Simulation summary

- Na8AmSi6O18 (space group R-3m, No. 166): r2SCAN EFG tensor eigenvalue Vzz for Si -4.45 ×10²¹ V/m², EFG asymmetry (Si) 0.49
- MgZnHfO4 (space group Imma, No. 74): r2SCAN EFG tensor eigenvalue Vzz for Mg 0.84 ×10²¹ V/m², EFG asymmetry (Mg) 0.20, unsigned quadrupole coupling constant (QCC) of Mg 4.05 MHz, highest pure quadrupole resonance frequency of magnesium 1.20 MHz, EFG tensor eigenvalue Vzz for Zn -2.71 ×10²¹ V/m², EFG asymmetry (Zn) 0.79
- TlGdP4O12 (space group C2/c, No. 15): r2SCAN EFG tensor eigenvalue Vzz for Tl -5.18 ×10²¹ V/m², EFG asymmetry (Tl) 0.31, EFG tensor eigenvalue Vzz for Gd -3.61 ×10²¹ V/m², EFG asymmetry (Gd) 0.50, unsigned quadrupole coupling constant (QCC) of Gd 111 MHz, highest pure quadrupole resonance frequency of gadolinium 57.6 MHz
- LaWO4F (space group C2/m, No. 12): r2SCAN EFG tensor eigenvalue Vzz for La -9.89 ×10²¹ V/m², EFG asymmetry (La) 0.03, unsigned quadrupole coupling constant (QCC) of La 49.3 MHz, highest pure quadrupole resonance frequency of lanthanum 10.6 MHz, EFG tensor eigenvalue Vzz for W 16.3 ×10²¹ V/m², EFG asymmetry (W) 0.40
- TiV2Fe3 (space group P4/mmm, No. 123): r2SCAN EFG tensor eigenvalue Vzz for Ti -0.12 ×10²¹ V/m², EFG asymmetry (Ti) 0.00, unsigned quadrupole coupling constant (QCC) of Ti 0.736 MHz, highest pure quadrupole resonance frequency of titanium 0.158 MHz, EFG tensor eigenvalue Vzz for V -0.10 ×10²¹ V/m², EFG asymmetry (V) 0.00
- NaCeTiO4 (space group P4/nmm, No. 129): r²SCAN+U EFG tensor eigenvalue Vzz for Na -0.46 ×10²¹ V/m², EFG asymmetry (Na) 0.15, unsigned quadrupole coupling constant (QCC) of Na 1.17 MHz, highest pure quadrupole resonance frequency of sodium 0.586 MHz, EFG tensor eigenvalue Vzz for Ti 2.36 ×10²¹ V/m², EFG asymmetry (Ti) 0.07
- Cs2SiAs2 (space group Ibam, No. 72): r²SCAN+rVV10 EFG tensor eigenvalue Vzz for Cs -6.49 ×10²¹ V/m², EFG asymmetry (Cs) 0.96, unsigned quadrupole coupling constant (QCC) of Cs 0.538 MHz, highest pure quadrupole resonance frequency of cesium 0.104 MHz, EFG tensor eigenvalue Vzz for Si 0.33 ×10²¹ V/m², EFG asymmetry (Si) 0.87
- SrY2Se4 (space group Cmcm): r²SCAN+rVV10 EFG tensor eigenvalue Vzz for Sr 5.31 ×10²¹ V/m², EFG asymmetry (Sr) 0.31, unsigned quadrupole coupling constant (QCC) of Sr 39.2 MHz, highest pure quadrupole resonance frequency of strontium 6.47 MHz, EFG tensor eigenvalue Vzz for Y -4.06 ×10²¹ V/m², EFG asymmetry (Y) 0.29
- SrAg2Sn2 (space group C2/m, No. 12): r2SCAN EFG tensor eigenvalue Vzz for Sr 1.28 ×10²¹ V/m², EFG asymmetry (Sr) 0.09, unsigned quadrupole coupling constant (QCC) of Sr 9.45 MHz, highest pure quadrupole resonance frequency of strontium 1.57 MHz, EFG tensor eigenvalue Vzz for Ag -0.95 ×10²¹ V/m², EFG asymmetry (Ag) 0.98
- huntite-type neodymium gallium borate: r2SCAN EFG tensor eigenvalue Vzz for Ga -1.08 ×10²¹ V/m², EFG asymmetry (Ga) 0.77, unsigned quadrupole coupling constant (QCC) of Ga 4.47 MHz, highest pure quadrupole resonance frequency of gallium 2.45 MHz
- C18H10S2 (space group P2_1/c, No. 14): r²SCAN+rVV10 EFG tensor eigenvalue Vzz for S 18.6 ×10²¹ V/m², EFG asymmetry (S) 0.99, unsigned quadrupole coupling constant (QCC) of S 31.2 MHz, highest pure quadrupole resonance frequency of sulfur 18.0 MHz
- Rh6In2N (space group Fm-3m): r2SCAN EFG tensor eigenvalue Vzz for Rh 3.33 ×10²¹ V/m², EFG asymmetry (Rh) 0.00, EFG tensor eigenvalue Vzz for In 0.00 ×10²¹ V/m², EFG tensor eigenvalue Vzz for N 0.00 ×10²¹ V/m²
- Yb4As2O (space group I4/mmm): r2SCAN EFG tensor eigenvalue Vzz for As -5.55 ×10²¹ V/m², EFG asymmetry (As) 0.00, unsigned quadrupole coupling constant (QCC) of As 41.7 MHz, highest pure quadrupole resonance frequency of arsenic 20.9 MHz, EFG tensor eigenvalue Vzz for O 3.85 ×10²¹ V/m², EFG asymmetry (O) 0.00
- CoRuP (space group P4/nmm, No. 129): r2SCAN EFG tensor eigenvalue Vzz for Co 2.42 ×10²¹ V/m², EFG asymmetry (Co) 0.00, unsigned quadrupole coupling constant (QCC) of Co 24.6 MHz, highest pure quadrupole resonance frequency of cobalt 5.28 MHz, EFG tensor eigenvalue Vzz for Ru -11.1 ×10²¹ V/m², EFG asymmetry (Ru) 0.00
- Ti3VRh2 (space group Cmmm, No. 65): r2SCAN EFG tensor eigenvalue Vzz for V -4.45 ×10²¹ V/m², EFG asymmetry (V) 0.02, unsigned quadrupole coupling constant (QCC) of V 5.59 MHz, highest pure quadrupole resonance frequency of vanadium 1.20 MHz, EFG tensor eigenvalue Vzz for Rh 3.67 ×10²¹ V/m², EFG asymmetry (Rh) 0.13
- TlBiMnBr6 (space group P-31c): r²SCAN+U+rVV10 EFG tensor eigenvalue Vzz for Mn -0.32 ×10²¹ V/m², EFG asymmetry (Mn) 0.00, unsigned quadrupole coupling constant (QCC) of Mn 2.56 MHz, highest pure quadrupole resonance frequency of manganese 0.769 MHz, EFG tensor eigenvalue Vzz for Br -18.6 ×10²¹ V/m², EFG asymmetry (Br) 0.77